rev-vdW-DF2 predicts that SrBi2S4 (R-3m) (40% unlike-species pairs, R-3m ordering) has a volume of 26.5 Å³/atom.